Simulation summary

Task: estimate the r2SCAN result for MnZn3Zr4 (P4/mmm).
Answer: relative change in magnetic moment per unit volumetric strain, (dM/M)/(dV/V) 1.55 and bulk modulus (K) 99.8 GPa